crystal & symmetry & system & functional & remark & result \\
\hline
InP & F-43m & Ge on In's site at the In core of the 90° Shockley partial, Burgers vector 1/6⟨112⟩, line along ⟨110⟩, glide plane (111), core structure: glide set, with the double-period reconstruction, one defect per 16.7 Å of line & dielectric-dependent r²SCAN hybrid on r²SCAN geometries & the same calculation in r2SCAN missed its lab check in Si; includes the potential of a charged line, which depends on the cell & binding energy to the dislocation in charge state +1 (positive = attractive) 0.95 eV \\
SiC & F-43m & interstitial H at the perfect screw dislocation, Burgers vector 1/2⟨110⟩, line along ⟨110⟩, core structure: glide set, reconstructed with a double period, one defect per 12.3 Å of line & HSE06 on r²SCAN geometries & the same calculation in r2SCAN missed its lab check in Si & binding energy to the dislocation in charge state +1 (positive = attractive) 2.07 eV; binding energy to the dislocation in charge state -1 (positive = attractive) 1.91 eV \\